tetragonal EuNiGe3 (I4mm) / HSE / N(E) within ~0.2 eV of EF: 0.272 states/eV per atom / spin polarization near EF: 3.59 % / highest spin moment of any atom: 6.923 μ_B
trigonal ordered Ga0.875Al0.125S (P3m1), ε_[11-20] = -0.5%, uniaxial / PET-MAD-S 1.6+D3(BJ) (machine-learned potential) / E_strain: 0.159 meV/atom / stress along the uniaxial loading direction (positive for tension): -0.516 GPa
tetragonal BaMgAl (I4/mmm), ε_[110] = +1%, uniaxial / PET-OMAD-S (machine-learned potential) (remark: without LO-TO splitting) / maximum zone-center phonon frequency (no LO-TO splitting): 289 1/cm
monoclinic SnPb2O6 (C2/m) / LDA (remark: doubtful: it includes the strain energy of another functional's geometry) / formation energy from the elements: -1.4 eV atom⁻¹
trigonal YAlWO6 (P312) / GGA-PBEsol / computed electronic band gap: 3.1 eV
K2CdGeTe4 (I-4) / GGA-PBEsol (remark: without LO-TO splitting) / maximum zone-center phonon frequency (no LO-TO splitting): 224 1/cm
rhombohedral B5Bi2As2Sb (R3m), +2% (0001) biaxial strain / GGA-PBEsol / computed electronic band gap: 0.2 eV
rhombohedral BiCu2Sn4 (R-3m) / SevenNet-0 (machine-learned potential) / Voigt–Reuss–Hill shear modulus: 10.17 GPa / Young's modulus (Voigt–Reuss–Hill average): 28.60 GPa / C11: 61.57 GPa / C12: 39.41 GPa / C13: 48.45 GPa / C33: 63.48 GPa
orthorhombic KGaSe3 (Cmc21) / HSE / average volume per atom: 28 Å³/atom
Ti3Co (Immm), +4.5% shear strain between [100] and [001] / r²SCAN / mean distance to the closest neighbouring atom: 2.507 angstrom / shortest center-to-vertex distance in the Ti coordination polyhedron: 2.453 angstrom / distance from Ti to its farthest first-shell neighbor: 3.249 angstrom
Nb3V (Cmcm) / HISS / N(E) within ~0.2 eV of EF: 1.181 states/eV per atom
orthorhombic Cs2Y2MgZnSe6 (Amm2) / GGA-PBEsol / compression modulus: 25 GPa
tetragonal Mg2GeSiAs4 (I-4) / r²SCAN / effective mass of electrons: 0.53 m₀
tetragonal K2AgF5 (P4/mmm) / r²SCAN / density: 3.244 g cm⁻³ / mean distance to the closest neighbouring atom: 2.243 angstrom / a: 5.796 angstrom / lattice constant c: 4.283 angstrom / mean separation ⟨d⟩ between potassium and its 10 closest neighbors: 2.951 angstrom
rhombohedral CdB2GeO6 (R-3) / HSE (remark: without LO-TO splitting) / maximum zone-center phonon frequency (no LO-TO splitting): 1265 1/cm
AsGaO2S (P4mm) / r²SCAN / effective mass of electrons: 0.26 m₀